DFT results

According to DFT (PBEsol), cubic Ba2CrReO6 (Fm-3m) (remark: doubtful) has a mean atomic volume of 12 Å^3/atom.